First-principles data

* an isolated pair of neutral Y atoms, lowest electronic state found, relative to the separate atoms: scalar-relativistic Hartree-Fock (remark: not checked against measurements) E_int at R = 0.3 Å 9509.5 eV, E_int at R = 0.35 Å 6345.7 eV, E_int at R = 0.4 Å 4459.3 eV, E_int at R = 0.45 Å 3264.1 eV, E_int at R = 0.5 Å 2332.0 eV, E_int at R = 0.6 Å 1271.9 eV
* InGaZnO4 (P2/m), vacancy of In, Ga and Zn ordered in rows, charge 0, spin 1/2, on the In site with 6 O at a mean 2.19 Å, about C1 symmetry, nucleus: Ga with 4 O at 1.80 to 1.97 Å, 2.31 Å from the atom with the most spin: r2SCAN on HSE06 geometries (remark: the state is in doubt) ⁶⁹Ga quadrupolar coupling constant CQ 32.5 MHz, Voronoi atomic spin population ρ -0.002 electrons
* Si-terminated bare CoSi2(111) surface (outermost trilayer Si-Co-Si), surface Si atom (bonded to 3 Co and 2 Si, and to Si of the adsorbate; level with the adsorbate-free surface's top heavy atom) beside intact adsorbed SiH2, at a coverage of 0.91/nm²: PBEsol ΔSCF on r2SCAN+rVV10 geometries (remark: its lab check passed, but had no case like this) Fermi-referenced Si 2p3/2 XPS binding energy calibrated to a single measured peak 99.03 eV, ΔBE(Si 2p3/2) vs. the substrate peak -0.55 eV
* isolated system of one neutral fluorine atom and one neutral lead atom, state: lowest found, energy reference: free atoms: scalar-relativistic CCSD(T) (remark: not checked against measurements) E_int at R = 0.8 Å 229.7 eV
* gas-phase oxidative addition of SiH4 to RhCl3 to form RhH(SiH3)Cl3: ωB97M-V//ωB97X-D3(BJ) (remark: this method missed its lab check on transition metals' reaction enthalpies; a ground state's spin is unsure; a species has a lower, rearranged form; the bond is only partly broken in the product) ΔHr(T = 298 K) -74.8 kJ mol⁻¹, ΔG of reaction at 100 °C and 1 bar -21.8 kJ mol⁻¹, ΔG of reaction at 200 °C and 1 bar -7.8 kJ mol⁻¹, ΔG of reaction at 300 °C and 1 bar 6.0 kJ mol⁻¹, ΔG of reaction at 400 °C and 1 bar 19.5 kJ mol⁻¹
* gas-phase reaction Ir(CO)3(NO) → Ir(CO)2(NO) + CO: a collision-limit estimate on ωB97M-V//PBE0-D3(BJ) (remark: not checked against measurements) upper bound on log10(k∞/s⁻¹) at 200 °C 6.3, upper bound on log10(k∞/s⁻¹) at 300 °C 8.4, upper bound on log10(k∞/s⁻¹) at 400 °C 9.9
* amorphous Al2O3 with 7.2 OH per nm², reaction Ru(tmm)(CO)3 → Ru(tmm)(CO)2* + CO (Ru(tmm)(CO)3 = tricarbonyl(trimethylenemethane)ruthenium) at a full inhibitor layer of acetic acid (bound by AcOH + OH* → C2H3O2* + H2O; 5.4 per nm²), 1.11 nm² cell: rev-vdW-DF2//r2SCAN+rVV10 (remark: not checked against measurements; a higher saddle may lie on the way; a surface atom is drawn up, over an unknown barrier; an unconfirmed saddle; one patch of a glass that a learned potential made; the reference layer relaxed to a lower form; the slab has a lower form) ETS relative to the separated reactants 2.62 eV, activation barrier from the adsorbed state 3.05 eV, TS energy on the inhibited surface relative to that on the uninhibited surface, each at its best site 1.75 eV
* B adlayer on the Co(0001) surface, lateral cell area: 0.85 nm²: r2SCAN+rVV10//rev-vdW-DF2 (remark: not checked against measurements; lies above a mixture of thinner and denser layers in rev-vdW-DF2; its magnetic state may differ from rev-vdW-DF2's; may be far too high, as forms that rebuild the surface were set aside) E_f per adsorbate at 12.9 nm⁻² (average, referenced to BH3(g) and H2(g)) -1.06 eV